DFT results

compound & system & theory & remark & energy change on moving the solute from its most stable bulk Mo site to the most stable segregation site (negative if bound) [eV] \\
\hline
copper at a Σ13 (510)[001] symmetrical tilt grain boundary in body-centered cubic molybdenum & with 1.32 solute atoms per square nanometre & RPBE & the same calculation in r2SCAN missed its lab check & -0.78 \\